{"formula": "Ca₃Cl₃Sb", "sg": "Pm-3m, no. 221", "xc": "HSE06", "formation enthalpy [eV per atom]": -2.0}
{"formula": "C₂DyMo", "sg": "Pnma, no. 62", "xc": "r2SCAN", "average volume per atom [Å³/atom]": 13}